Simulation summary

Q: What does DFT-r2SCAN give for the point defect Se_O in ZnGaInO4 (P2/m) (cation-ordered structure, O site coordinated by 1 Ga + 3 In, average distance 2.15 Å, total magnetic moment 0 μB for q = +6 and 1 μB for q = +5, metastable configuration for q = +6) (remark: it has rearranged away from the named sites; the same atoms are lower as another defect; one charge is never the lowest (negative U); an unsure charge correction; one charge would lose its carrier to a band; from an extrapolated curve; such values missed their lab check)?
A: The Franck–Condon shift dFC in charge state +6, from the geometry of charge state +5 is 2.26 eV and the Franck–Condon shift dFC in charge state +5, from the geometry of charge state +6 is 2.19 eV.

Task: estimate the HISS result for the point defect Si_N in wurtzite GaN (P6_3mc) (net magnetization 0 μB (q = +5), 1 μB (q = +4)) (remark: it has rearranged away from the named sites; one charge is never the lowest (negative U); the same atoms are lower as another defect; an unsure charge correction; such values missed their lab check).
Answer: Franck–Condon shift dFC in charge state +5, from the geometry of charge state +4 0.80 eV, Huang–Rhys factor S for relaxation in charge state +5 from the geometry of charge state +4 32, ħΩ (charge +5, +5/+4 configuration coordinate) 22 meV, Franck–Condon shift dFC in charge state +4, from the geometry of charge state +5 1.23 eV, Huang–Rhys factor S for relaxation in charge state +4 from the geometry of charge state +5 47 and ħΩ (charge +4, +5/+4 configuration coordinate) 24 meV

Q: What does DFT-r2SCAN give for Sn on Si's site in β-Si3N4 (P63/m) (net spin 0 μB at charge 0 and 1 μB at charge -1) (remark: one charge is never the lowest (negative U); from an extrapolated curve; such values missed their lab check)?
A: The Franck–Condon shift dFC in charge state -1, from the geometry of charge state 0 is 1.43 eV and the Huang–Rhys factor S for relaxation in charge state -1 from the geometry of charge state 0 is 52.

Q: What does DD-r2SCAN give for the point defect W_Hf in monoclinic HfO2 (overall spin moment 2 μB when the defect charge is -2, 1 μB when it is -3, metastable arrangement when it is -2) (remark: one charge is never the lowest (negative U); the same atoms are lower as another defect; such values missed their lab check)?
A: The Franck–Condon shift dFC in charge state -2, from the geometry of charge state -3 is 1.39 eV.

Task: estimate the DD-r2SCAN result for the point defect Ir_i in 4H-SiC (P6_3mc) (net magnetization 1 μB (q = 0), 0 μB (q = -1)) (remark: such values missed their lab check).
Answer: Franck–Condon shift dFC in charge state 0, from the geometry of charge state -1 0.53 eV, Huang–Rhys factor S for relaxation in charge state 0 from the geometry of charge state -1 17, ħΩ (charge 0, 0/-1 configuration coordinate) 27 meV, Franck–Condon shift dFC in charge state -1, from the geometry of charge state 0 0.58 eV, Huang–Rhys factor S for relaxation in charge state -1 from the geometry of charge state 0 18 and ħΩ (charge -1, 0/-1 configuration coordinate) 28 meV

Task: estimate the DFT-r2SCAN result for the point defect Na_i in quartz (SiO2) (P3_221) (overall spin moment 1 μB when the defect charge is 0, 0 μB when it is -1, metastable arrangement when it is 0) (remark: one charge is never the lowest (negative U); such values missed their lab check).
Answer: Franck–Condon shift dFC in charge state 0, from the geometry of charge state -1 2.56 eV and Franck–Condon shift dFC in charge state -1, from the geometry of charge state 0 2.23 eV

Task: estimate the DFT-r2SCAN result for the point defect P_Al in alpha-Al2O3 (R-3c) (net magnetization 0 μB (q = -2), 1 μB (q = -3)) (remark: one charge is never the lowest (negative U); such values missed their lab check).
Answer: Franck–Condon shift dFC in charge state -2, from the geometry of charge state -3 2.09 eV, Huang–Rhys factor S for relaxation in charge state -2 from the geometry of charge state -3 44, ħΩ (charge -2, -2/-3 configuration coordinate) 42 meV, ħΩ (charge -3, -2/-3 configuration coordinate) 44 meV and photoluminescence linewidth at 0 K for recombination of a valence-band hole with the defect in charge state -3 0.74 eV

Q: What does DFT-r2SCAN give for the point defect Mo_i in diamond cubic Si (Fd-3m) (net magnetization 1 μB (q = +1), 0 μB (q = 0)) (remark: such values missed their lab check)?
A: The Franck–Condon shift dFC in charge state +1, from the geometry of charge state 0 is 0.06 eV, the Huang–Rhys factor S for relaxation in charge state +1 from the geometry of charge state 0 is 2.4, the ħΩ (charge +1, +1/0 configuration coordinate) is 25 meV, the Franck–Condon shift dFC in charge state 0, from the geometry of charge state +1 is 0.07 eV, the Huang–Rhys factor S for relaxation in charge state 0 from the geometry of charge state +1 is 2.5 and the ħΩ (charge 0, +1/0 configuration coordinate) is 27 meV.

Task: estimate the DFT-HSE06 result for the point defect Au_Ge in diamond-cubic Ge (net magnetization 1 μB (q = 0), 0 μB (q = -1)) (remark: the spin is unsure; such values missed their lab check).
Answer: Franck–Condon shift dFC in charge state 0, from the geometry of charge state -1 0.04 eV, Huang–Rhys factor S for relaxation in charge state 0 from the geometry of charge state -1 4.9, ħΩ (charge 0, 0/-1 configuration coordinate) 9 meV, Franck–Condon shift dFC in charge state -1, from the geometry of charge state 0 0.08 eV, Huang–Rhys factor S for relaxation in charge state -1 from the geometry of charge state 0 7.0 and ħΩ (charge -1, 0/-1 configuration coordinate) 11 meV